CoSbS (cobalt antimony sulfide) (space group P2$_1$3, #198), (110) slab, a half layer of S termination above Co, from the bulk band edges by DFT (r2SCAN) => E$_{vac}$ − E$_{VBM}$ 5.2 eV